the gas-phase reaction Ag(OH) → Ag + OH was studied in a collision-limit estimate on CCSD(T)//PBE0-D3(BJ) (remark: not checked against measurements), where its common logarithm of an upper bound on the high-pressure-limit rate constant in s⁻¹ at 200 °C equals -10.5, its common logarithm of an upper bound on the high-pressure-limit rate constant in s⁻¹ at 300 °C equals -6.0 and its common logarithm of an upper bound on the high-pressure-limit rate constant in s⁻¹ at 400 °C equals -2.8. Within a collision-limit estimate on CCSD(T)//PBE0-D3(BJ), the gas-phase reaction Ga(NMe2)2 → Ga(NMe2) + NMe2 (remark: not checked against measurements) is found to have a common logarithm of an upper bound on the high-pressure-limit rate constant in s⁻¹ at 200 °C of 7.6, a common logarithm of an upper bound on the high-pressure-limit rate constant in s⁻¹ at 300 °C of 9.5 and a common logarithm of an upper bound on the high-pressure-limit rate constant in s⁻¹ at 400 °C of 10.9. Within a collision-limit estimate on ωB97M-V//PBE0-D3(BJ), the gas-phase reaction BH2Me → BHMe + H (remark: not checked against measurements) is found to have a common logarithm of an upper bound on the high-pressure-limit rate constant in s⁻¹ at 200 °C of -31.8, a common logarithm of an upper bound on the high-pressure-limit rate constant in s⁻¹ at 300 °C of -23.3 and a common logarithm of an upper bound on the high-pressure-limit rate constant in s⁻¹ at 400 °C of -17.4. Within a collision-limit estimate on r2SCAN-D4//PBE0-D3(BJ), the gas-phase reaction Mg(SiH3)Cl → MgCl + SiH3 (remark: not checked against measurements) is found to have a common logarithm of an upper bound on the high-pressure-limit rate constant in s⁻¹ at 200 °C of -7.7, a common logarithm of an upper bound on the high-pressure-limit rate constant in s⁻¹ at 300 °C of -3.3 and a common logarithm of an upper bound on the high-pressure-limit rate constant in s⁻¹ at 400 °C of -0.3. Within a collision-limit estimate on r2SCAN-D4//PBE0-D3(BJ), the gas-phase reaction TaCl4(OiPr) → TaCl3(OiPr) + Cl (remark: not checked against measurements) is found to have a common logarithm of an upper bound on the high-pressure-limit rate constant in s⁻¹ at 200 °C of -25.2, a common logarithm of an upper bound on the high-pressure-limit rate constant in s⁻¹ at 300 °C of -17.8 and a common logarithm of an upper bound on the high-pressure-limit rate constant in s⁻¹ at 400 °C of -12.5. the gas-phase reaction Al(OH)3 → Al(OH)2 + OH was studied in a collision-limit estimate on ωB97M(2)//PBE0-D3(BJ) (remark: not checked against measurements), where its common logarithm of an upper bound on the high-pressure-limit rate constant in s⁻¹ at 200 °C equals -40.9, its common logarithm of an upper bound on the high-pressure-limit rate constant in s⁻¹ at 300 °C equals -30.6 and its common logarithm of an upper bound on the high-pressure-limit rate constant in s⁻¹ at 400 °C equals -23.3. Within a collision-limit estimate on r2SCAN-D4//PBE0-D3(BJ), the gas-phase reaction Ru(dmbd)(CO)3 → Ru(dmbd)(CO)2 + CO (dmbd: 2,3-dimethylbutadiene) (remark: not checked against measurements) is found to have a common logarithm of an upper bound on the high-pressure-limit rate constant in s⁻¹ at 200 °C of -1.9, a common logarithm of an upper bound on the high-pressure-limit rate constant in s⁻¹ at 300 °C of 1.7 and a common logarithm of an upper bound on the high-pressure-limit rate constant in s⁻¹ at 400 °C of 4.2. the gas-phase reaction SbH2(nPr) → SbH2 + nPr was studied in a collision-limit estimate on ωB97M(2)//PBE0-D3(BJ) (remark: not checked against measurements), where its common logarithm of an upper bound on the high-pressure-limit rate constant in s⁻¹ at 200 °C equals -6.8, its common logarithm of an upper bound on the high-pressure-limit rate constant in s⁻¹ at 300 °C equals -2.3 and its common logarithm of an upper bound on the high-pressure-limit rate constant in s⁻¹ at 400 °C equals 0.8. Within a collision-limit estimate on ωB97M-V//PBE0-D3(BJ), the gas-phase reaction SeH(NMe2) → SeH + NMe2 (remark: not checked against measurements) is found to have a common logarithm of an upper bound on the high-pressure-limit rate constant in s⁻¹ at 200 °C of -3.4, a common logarithm of an upper bound on the high-pressure-limit rate constant in s⁻¹ at 300 °C of 0.4 and a common logarithm of an upper bound on the high-pressure-limit rate constant in s⁻¹ at 400 °C of 3.0. Within a collision-limit estimate on r2SCAN-D4//PBE0-D3(BJ), the gas-phase reaction NbH5 → NbH4 + H (remark: not checked against measurements) is found to have a common logarithm of an upper bound on the high-pressure-limit rate constant in s⁻¹ at 200 °C of -10.1, a common logarithm of an upper bound on the high-pressure-limit rate constant in s⁻¹ at 300 °C of -5.6 and a common logarithm of an upper bound on the high-pressure-limit rate constant in s⁻¹ at 400 °C of -2.4. Within a collision-limit estimate on PBE0-D3(BJ), the gas-phase reaction Y(tfac)3 → Y(tfac)2 + tfac (tfac: trifluoroacetylacetonato) (remark: not checked against measurements; the functionals disagree widely) is found to have a common logarithm of an upper bound on the high-pressure-limit rate constant in s⁻¹ at 200 °C of -31.2, a common logarithm of an upper bound on the high-pressure-limit rate constant in s⁻¹ at 300 °C of -22.1 and a common logarithm of an upper bound on the high-pressure-limit rate constant in s⁻¹ at 400 °C of -15.7. Within a collision-limit estimate on ωB97M-V//PBE0-D3(BJ), the gas-phase reaction SiH3(NC4H8) → SiH3 + NC4H8 (NC4H8: pyrrolidino) (remark: not checked against measurements) is found to have a common logarithm of an upper bound on the high-pressure-limit rate constant in s⁻¹ at 200 °C of -22.4, a common logarithm of an upper bound on the high-pressure-limit rate constant in s⁻¹ at 300 °C of -15.2 and a common logarithm of an upper bound on the high-pressure-limit rate constant in s⁻¹ at 400 °C of -10.1. the gas-phase reaction Y(hfac)3 → Y(hfac)2 + hfac (hfac: hexafluoroacetylacetonato) was studied in a collision-limit estimate on PBE0-D3(BJ) (remark: not checked against measurements), where its common logarithm of an upper bound on the high-pressure-limit rate constant in s⁻¹ at 200 °C equals -29.6, its common logarithm of an upper bound on the high-pressure-limit rate constant in s⁻¹ at 300 °C equals -20.7 and its common logarithm of an upper bound on the high-pressure-limit rate constant in s⁻¹ at 400 °C equals -14.4. the gas-phase reaction B(NHtBu)3 → B(NHtBu)2 + NHtBu was studied in a collision-limit estimate on PBE0-D3(BJ) (remark: not checked against measurements), where its common logarithm of an upper bound on the high-pressure-limit rate constant in s⁻¹ at 200 °C equals -28.5, its common logarithm of an upper bound on the high-pressure-limit rate constant in s⁻¹ at 300 °C equals -19.7 and its common logarithm of an upper bound on the high-pressure-limit rate constant in s⁻¹ at 400 °C equals -13.6. Within a collision-limit estimate on ωB97M-V//PBE0-D3(BJ), the gas-phase reaction GaH3(AsH3) → GaH3 + AsH3 (remark: not checked against measurements) is found to have a common logarithm of an upper bound on the high-pressure-limit rate constant in s⁻¹ at 200 °C of 12.2 and a common logarithm of an upper bound on the high-pressure-limit rate constant in s⁻¹ at 300 °C of 12.8. Within a collision-limit estimate on ωB97M(2)//PBE0-D3(BJ), the gas-phase reaction GaCl2(iPr-amd) → GaCl2 + iPr-amd (iPr-amd: N,N'-diisopropylacetamidinato) (remark: not checked against measurements) is found to have a common logarithm of an upper bound on the high-pressure-limit rate constant in s⁻¹ at 200 °C of -26.7, a common logarithm of an upper bound on the high-pressure-limit rate constant in s⁻¹ at 300 °C of -18.4 and a common logarithm of an upper bound on the high-pressure-limit rate constant in s⁻¹ at 400 °C of -12.6. Within a collision-limit estimate on ωB97M-V//PBE0-D3(BJ), the gas-phase reaction ZnMe(OiPr) → ZnMe + OiPr (remark: not checked against measurements) is found to have a common logarithm of an upper bound on the high-pressure-limit rate constant in s⁻¹ at 200 °C of -22.4, a common logarithm of an upper bound on the high-pressure-limit rate constant in s⁻¹ at 300 °C of -15.3 and a common logarithm of an upper bound on the high-pressure-limit rate constant in s⁻¹ at 400 °C of -10.2. the gas-phase reaction GaFCl2 → GaCl2 + F was studied in a collision-limit estimate on PBE0-D3(BJ) (remark: not checked against measurements), where its common logarithm of an upper bound on the high-pressure-limit rate constant in s⁻¹ at 200 °C equals -36.6, its common logarithm of an upper bound on the high-pressure-limit rate constant in s⁻¹ at 300 °C equals -27.3 and its common logarithm of an upper bound on the high-pressure-limit rate constant in s⁻¹ at 400 °C equals -20.7. the gas-phase reaction GeH3(SH) → GeH3 + SH was studied in a collision-limit estimate on r2SCAN-D4//PBE0-D3(BJ) (remark: not checked against measurements), where its common logarithm of an upper bound on the high-pressure-limit rate constant in s⁻¹ at 200 °C equals -17.5, its common logarithm of an upper bound on the high-pressure-limit rate constant in s⁻¹ at 300 °C equals -11.5 and its common logarithm of an upper bound on the high-pressure-limit rate constant in s⁻¹ at 400 °C equals -7.3. the gas-phase reaction AuCl(NCMe) → AuCl + MeCN (NCMe: acetonitrile) was studied in a collision-limit estimate on ωB97M-V//PBE0-D3(BJ) (remark: not checked against measurements), where its common logarithm of an upper bound on the high-pressure-limit rate constant in s⁻¹ at 200 °C equals -0.5, its common logarithm of an upper bound on the high-pressure-limit rate constant in s⁻¹ at 300 °C equals 2.7 and its common logarithm of an upper bound on the high-pressure-limit rate constant in s⁻¹ at 400 °C equals 4.9. the gas-phase reaction YCp2Ph → YCp2 + Ph was studied in a collision-limit estimate on CCSD(T)//PBE0-D3(BJ) (remark: not checked against measurements; the program warned about an electronic state), where its common logarithm of an upper bound on the high-pressure-limit rate constant in s⁻¹ at 200 °C equals -19.5, its common logarithm of an upper bound on the high-pressure-limit rate constant in s⁻¹ at 300 °C equals -12.7 and its common logarithm of an upper bound on the high-pressure-limit rate constant in s⁻¹ at 400 °C equals -7.9. the gas-phase reaction Ti(GeH3)(NMe2)3 → Ti(NMe2)3 + GeH3 was studied in a collision-limit estimate on r2SCAN-D4//PBE0-D3(BJ) (remark: not checked against measurements), where its common logarithm of an upper bound on the high-pressure-limit rate constant in s⁻¹ at 200 °C equals -8.7, its common logarithm of an upper bound on the high-pressure-limit rate constant in s⁻¹ at 300 °C equals -4.0 and its common logarithm of an upper bound on the high-pressure-limit rate constant in s⁻¹ at 400 °C equals -0.7. the gas-phase reaction MoPhCl5 → MoCl5 + Ph was studied in a collision-limit estimate on ωB97M-V//PBE0-D3(BJ) (remark: not checked against measurements; unsure, as CCSD(T) disagrees), where its common logarithm of an upper bound on the high-pressure-limit rate constant in s⁻¹ at 200 °C equals 12.3. the gas-phase reaction ZnH(iBu) → ZnH + iBu was studied in a collision-limit estimate on ωB97M(2)//PBE0-D3(BJ) (remark: not checked against measurements), where its common logarithm of an upper bound on the high-pressure-limit rate constant in s⁻¹ at 200 °C equals -14.4, its common logarithm of an upper bound on the high-pressure-limit rate constant in s⁻¹ at 300 °C equals -8.7 and its common logarithm of an upper bound on the high-pressure-limit rate constant in s⁻¹ at 400 °C equals -4.6. Within a collision-limit estimate on ωB97M-V//PBE0-D3(BJ), the gas-phase reaction LaCl2(NHMe) → LaCl2 + NHMe (remark: not checked against measurements) is found to have a common logarithm of an upper bound on the high-pressure-limit rate constant in s⁻¹ at 200 °C of -25.2, a common logarithm of an upper bound on the high-pressure-limit rate constant in s⁻¹ at 300 °C of -17.6 and a common logarithm of an upper bound on the high-pressure-limit rate constant in s⁻¹ at 400 °C of -12.2. the gas-phase reaction BH3(OH2) → BH3 + H2O was studied in a collision-limit estimate on r2SCAN-D4//PBE0-D3(BJ) (remark: not checked against measurements), where its common logarithm of an upper bound on the high-pressure-limit rate constant in s⁻¹ at 200 °C equals 10.1, its common logarithm of an upper bound on the high-pressure-limit rate constant in s⁻¹ at 300 °C equals 11.2 and its common logarithm of an upper bound on the high-pressure-limit rate constant in s⁻¹ at 400 °C equals 12.0. the gas-phase reaction Si(OMe)3(OEt) → Si(OMe)2(OEt) + OMe was studied in a collision-limit estimate on r2SCAN-D4//PBE0-D3(BJ) (remark: not checked against measurements), where its common logarithm of an upper bound on the high-pressure-limit rate constant in s⁻¹ at 200 °C equals -33.5, its common logarithm of an upper bound on the high-pressure-limit rate constant in s⁻¹ at 300 °C equals -24.2 and its common logarithm of an upper bound on the high-pressure-limit rate constant in s⁻¹ at 400 °C equals -17.7. the gas-phase reaction HfCpCl3 → HfCl3 + Cp was studied in a collision-limit estimate on PBE0-D3(BJ) (remark: not checked against measurements), where its common logarithm of an upper bound on the high-pressure-limit rate constant in s⁻¹ at 200 °C equals -26.1, its common logarithm of an upper bound on the high-pressure-limit rate constant in s⁻¹ at 300 °C equals -18.0 and its common logarithm of an upper bound on the high-pressure-limit rate constant in s⁻¹ at 400 °C equals -12.3. Within a collision-limit estimate on PBE0-D3(BJ), the gas-phase reaction Ti(nPr)Cl3 → TiCl3 + nPr (remark: not checked against measurements) is found to have a common logarithm of an upper bound on the high-pressure-limit rate constant in s⁻¹ at 200 °C of -2.7, a common logarithm of an upper bound on the high-pressure-limit rate constant in s⁻¹ at 300 °C of 1.2 and a common logarithm of an upper bound on the high-pressure-limit rate constant in s⁻¹ at 400 °C of 3.9. Within a collision-limit estimate on PBE0-D3(BJ), the gas-phase reaction Fe(CO)4(PMe3) → Fe(CO)3(PMe3) + CO (remark: not checked against measurements; a ground state's spin is unsure) is found to have a common logarithm of an upper bound on the high-pressure-limit rate constant in s⁻¹ at 200 °C of 0.6, a common logarithm of an upper bound on the high-pressure-limit rate constant in s⁻¹ at 300 °C of 4.0 and a common logarithm of an upper bound on the high-pressure-limit rate constant in s⁻¹ at 400 °C of 6.4. the gas-phase reaction GaEt3(py) → GaEt3 + pyridine (py: pyridine) was studied in a collision-limit estimate on ωB97M-V//PBE0-D3(BJ) (remark: not checked against measurements), where its common logarithm of an upper bound on the high-pressure-limit rate constant in s⁻¹ at 200 °C equals 9.6, its common logarithm of an upper bound on the high-pressure-limit rate constant in s⁻¹ at 300 °C equals 11.1 and its common logarithm of an upper bound on the high-pressure-limit rate constant in s⁻¹ at 400 °C equals 12.2. the gas-phase reaction SeH(NCO) → SeH + NCO was studied in a collision-limit estimate on CCSD(T)//PBE0-D3(BJ) (remark: not checked against measurements), where its common logarithm of an upper bound on the high-pressure-limit rate constant in s⁻¹ at 200 °C equals -9.6, its common logarithm of an upper bound on the high-pressure-limit rate constant in s⁻¹ at 300 °C equals -5.0 and its common logarithm of an upper bound on the high-pressure-limit rate constant in s⁻¹ at 400 °C equals -1.7.